Calculated properties

[rev-vdW-DF2//r2SCAN+rVV10] a-SiO₂ with a surface OH coverage of 4.1 per nm², reaction O-[C3H9Si]* + AlH3(NMe3) → O-AlH2(NMe3)* + [C3H9Si]H (AlH3(NMe3) = trihydrido(trimethylamine)aluminium) at a full inhibitor layer of (dimethylamino)trimethylsilane (bound by SiMe3(NMe2) + H* → SiC3H9* + C2H7N; 2.8 per nm²), less one molecule per cell,, surface cell area 1.45 nm² (remark: not checked against measurements; from a constrained structure, not a true saddle; one patch of a glass that a learned potential made; the slab has a lower form): transition-state energy relative to the separated reactants = 0.50 eV, activation energy from the adsorbed state = 1.10 eV
[transition-state theory on ωB97M-V//r2SCAN+rVV10] aminated (001) surface of monoclinic HfO₂ with bridging NH₂ and OH densities of 3.8 and 3.8 nm⁻², respectively, HfCl4 adsorbed, surface cell area 1.06 nm² (remark: not checked against measurements; the slab has a lower form): Arrhenius desorption activation energy of the intact molecule at 250 °C = 2.49 eV, log10(k_des/s⁻¹) for molecular desorption at 150 °C = -12.3, log10(k_des/s⁻¹) for molecular desorption at 250 °C = -6.6, log10(k_des/s⁻¹) for molecular desorption at 350 °C = -2.8, log10(k_des/s⁻¹) for molecular desorption at 450 °C = 0.0
[transition-state theory on r2SCAN+rVV10] bare TiN(100), reaction Mo(CO)6 → Mo(CO)5* + CO* at a full inhibitor layer of benzenethiol (bound by PhSH → C6H5S* + ½ H2; 2.8 per nm²), less one molecule per cell,, 1.78 nm² cell, gas at 10 Pa (remark: not checked against measurements; the inhibitors move aside, over an unknown barrier; with estimated vibrations): log10 of the backward rate constant (s⁻¹) at 250 °C = 4.7
[optB88-vdW//r2SCAN+rVV10] Ru (0001), bare, reaction C2H5S* → C2H5* + S* at a full inhibitor layer of diethyl disulfide (bound by Et2S2 → 2 C2H5S*; 2.5 per nm²), surface cell area 1.57 nm² (remark: r2SCAN+rVV10 missed its lab check on layers' densities and losses): Ea = 0.52 eV
[transition-state theory on rev-vdW-DF2//r2SCAN+rVV10] bare Cu(111), reaction HfCl4 → HfCl3* + Cl* at a full inhibitor layer of butyltrihydroxysilane (bound by Si(nBu)(OH)3 → SiC4H11O3* + ½ H2; 5.4 per nm²), 1.48 nm² cell, gas at 10 Pa (remark: not checked against measurements; from a constrained structure, not a true saddle; includes a rearrangement of the surface; other bonds change too; the reference layer relaxed to a lower form; the top may be a constrained point on the way into the layer; with estimated vibrations): log10 of the backward rate constant (s⁻¹) at 250 °C = 3.9
[transition-state theory on rev-vdW-DF2//r2SCAN+rVV10] W (110), bare, reaction SiH3(NiPr2) → SiH2(NiPr2)* + H* (SiH3(NiPr2) = (diisopropylamino)silane) at a full inhibitor layer of aniline (bound by aniline → C6H6N* + ½ H2; 2.7 per nm²), less one molecule per cell,, 1.48 nm² periodic slab, gas held at 10 Pa (remark: not checked against measurements; assumes that the H is carried off; with estimated vibrations): log10(r_net / s⁻¹) per site at 150 °C, competing reactions neglected = 4.3, log10(r_net / s⁻¹) per site at 250 °C, competing reactions neglected = 4.3, log10(r_net / s⁻¹) per site at 350 °C, competing reactions neglected = 4.3